DFT results

[DFT-r2SCAN] ZnTlF₃ (Pm-3m, #221): ω_max(Γ) of the simulation cell = 477.1 1/cm